Calculated properties

LaAl4Am3O12 (space group C2) by r2SCAN → La 5d PDOS per atom integrated over occupied states 1.2, band center ε_5d − E_VBM of occupied La states -4.50 eV, La 4f PDOS per atom integrated over occupied states 0.2, band center ε_4f − E_VBM of occupied La states -3.52 eV, Al 3p PDOS per atom integrated over occupied states 0.6, band center ε_3p − E_VBM of occupied Al states -5.80 eV